Q: What does r²SCAN give for Hf₆O₂N [P3̄1m]?
A: The shear modulus is 103 GPa and the Young's modulus is 261 GPa.

Q: What does full matrix elements in PBEsol, on HSE06's bands give for CaMg2Sb2 [P-3m1]?
A: The hole mobility from full matrix elements is 210 cm²/(V s).

Task: estimate the HSE06+D3 result for chalcopyrite AlCuSe₂.
Answer: formation energy -0.76 eV per atom

Task: estimate the r2SCAN with independent particles and HSE06's gap, at 589 nm result for Mo₃Lu₂O₁₂ [Pbcn].
Answer: birefringence at 589 nm, if that lies below the direct gap 0.008 and refractive index at 589 nm, if that lies below the direct gap 1.83

Q: What does r²SCAN give for a (010)-oriented GaHf₃O surface [Cmcm]?
A: The surface energy is 1.61 J/m².

Q: What does r²SCAN give for Mg3In2S6 [C2/m]?
A: The Debye mean of the sound speeds is 3.72 km/s, the highest sound speed in any direction is 6.11 km/s, the lowest sound speed in any direction is 3.19 km/s, the acoustic impedance of a polycrystal is 20.9 MRayl and the least lattice thermal conductivity at 300 K by Cahill's model is 0.83 W/(m K).

Task: estimate the HSE06 result for MgCoO2 [P21/m].
Answer: free path beyond which half of the heat is carried at 300 K by the Boltzmann equation in HSE06 89.3 nm and share of the heat-carrying phonons' scattering that is by four-phonon collisions at 300 K by the Boltzmann equation in HSE06 4.8 %

Task: estimate the r2SCAN+rVV10, with independent particles result for BiPd₄Mg₃ [R3̄m].
Answer: film's extinction coefficient k at 193 nm 1.44, film's refractive index n at 193 nm 1.28 and thickness for an optical density of 3 at 193 nm 77 nm

Q: What does r2SCAN+D4 give for NbHf₂Te₂ [I4/mmm]?
A: The shear modulus is 34 GPa and the Young's modulus is 84 GPa.

Q: What does HSE06 give for BeZnSi2P4 [I-4]?
A: The formation energy is -0.41 eV per atom.

Task: estimate the r2SCAN's bands fitted to HSE06's (with spin-orbit coupling) result for MgCu₂SiSe₃S [Cm].
Answer: band gap of the bands used, in HSE06 with spin-orbit coupling 2.19 eV

Q: What does r²SCAN give for V2Ru3Si [P-3m1]?
A: The bulk modulus is 270 GPa.

Task: estimate the B3LYP result for orthorhombic PbBaO₃.
Answer: calculated band gap 0.82 eV

Task: estimate the r2SCAN+rVV10 result for GaPr₃Te₂ [C2/m] (remark: 4f levels left out).
Answer: calculated band gap 0.00 eV

Task: estimate the r²SCAN result for Nb3In [Pm-3n].
Answer: net magnetic moment 0.00 μB per atom

Task: estimate the r²SCAN result for a (112̄0)-oriented InScTe₃ surface [R3m].
Answer: surface energy 0.45 J/m²